Calculated properties

amorphous In2O3, In atom (with a share of the trapped electrons; neighbours O at 2.16, 2.18, 2.21, 2.32 and 2.43 Å; nearest metal In at 2.83 Å; 2.75 Å from the defect) at interstitial H (charge -1; as a hydroxyl; nearest metals In at 2.5 Å, In at 2.6 Å, In at 2.8 Å, In at 2.8 Å and In at 3.0 Å) by HSE06 on r2SCAN geometries (remark: such values missed their lab check, which had only other elements; a learned potential made the glass; it may ionize in a larger cell; metals trap two of the electrons, and in HSE06 such forms are almost never as stable as charge +1; includes a lasting rearrangement of the glass) => QCC C_Q for In-115 -149 MHz, asymmetry parameter η of the electric field gradient tensor 0.85
hydrogen-passivated Si0.5Ge0.5(100)-2×1 surface with a single H bonded to every dimer atom, etch step (*Ge)2(*SiH)Ge• + CH3F(g) → (*Ge)2(*SiH)GeF + CH3(g) (the dangling bond taking F from CH3F), cell area 1.22 nm² by HSE06-D3(BJ)//r2SCAN+rVV10 (remark: its k-points omit Γ, so the gap may be too wide; one random arrangement of the alloy) => lowest unoccupied energy level of the slab relative to vacuum after the reaction step and removal of any gaseous product -3.56 eV
free-standing (210) slab of antipolar orthorhombic (Pbca) Hf0.5Zr0.5O2 with 8 cation layers, Miller indices referred to a 10.0 × 5.2 × 5.1 Å cell, alternating Hf and Zr planes, 3 H2O adsorbed per 73 Å² cell on each surface by r2SCAN+rVV10 (remark: not checked against measurements; sensitive to the arrangement of H) => average metal–oxygen bond distance for O bonded to 3 cations on the side with the lower vacuum level 2.10 Å, average Bader charge of O bonded to 3 cations at the surface with the lower vacuum level -1.31 e, mean bond length of OH with 1 nearest-neighbour cation at the face of lower vacuum energy 1.98 Å, average net Bader charge of OH with 1 cation neighbor at the lower-vacuum-level surface -0.66 e, average cation–OH bond length for OH coordinated to 2 cations on the lower-vacuum-level face 2.20 Å, avg. Bader charge of 2-fold cation-coordinated OH on the slab face with lower E_vac -0.70 e
SiH2Cl2* → SiHCl2* + H* on CoSi(100) (Co/Si-terminated) with 2.6 nm⁻² of preadsorbed acetylacetonate, 1.56 nm² cell, acac: acetylacetonate by r2SCAN+rVV10//rev-vdW-DF2 (remark: the same calculation in rev-vdW-DF2 missed its lab check on clean surfaces' barriers; the slab's lower magnetic state isn't used; it binds differently on the clean surface; the clean surface's cell may differ in width) => E_TS(covered) − E_TS(clean), both relative to the gas phase 1.00 eV
hydroxyl-covered (0001) face of alpha-Al2O3 bearing 15.3 bridged OH groups per square nanometre, O atom (in a molecule with no bond to the surface; bonded to C and Si; one of 4 alike) of intact adsorbed Si(OEt)4, surface coverage 0.73 nm⁻² by HSE06 ΔSCF on r2SCAN+rVV10 geometries (remark: its lab check passed, but had no case like this) => binding energy E_b of the oxygen 1s level with respect to the vacuum level of the surface without adsorbates (calibrated to one measured line) 537.00 eV, E_B(O 1s) − E_B(substrate O 1s) 2.85 eV
single interstitial Rh atom in a-GeS2, E_F = E_CBM − E_g/2 by HSE06 on r2SCAN geometries (remark: not checked against measurements; a learned potential made the glass; no lower charge was tried; the guest binds to a flaw of the glass in some cells) => equilibrium charge state -1 e
hydroxylated wurtzite ZnO(0001) with a bridging OH density of 5.6 × 10¹⁴ cm⁻², Zn atom (in C2H5OZn; bonded to O, and to 2 O of the surface) of the adsorbed product of the step O-ZnEt* + H2O2 → O-Zn(OEt)* + H2O (earlier: ZnEt2 binds at O-H and loses Et as C2H6), surface coverage 0.92 nm⁻² by r2SCAN ΔSCF on r2SCAN+rVV10 geometries (remark: its lab check passed, but had no case like this; the slab has an unscreened polarization field; the slab's own field lowers the top's lines by roughly 0.2 eV against the substrate's; the product may have lower forms) => E_B(Zn 2p3/2) − E_B(substrate Zn 2p3/2) 0.42 eV, initial-state contribution to the Zn 2p3/2 core-level shift relative to the substrate peak 0.26 eV
second intermediate in the aqueous cleavage of the Si-N bond of Si(OH)F2-NHSiH3 (a cluster model of silicon nitride) by HO2⁻ (keeping its O-O bond), 3 further explicit waters, etchant at 1 mol/L, associative path; at this point: adduct by B3LYP-D4/C-PCM => length of the Si–N bond to the leaving group 1.941 Å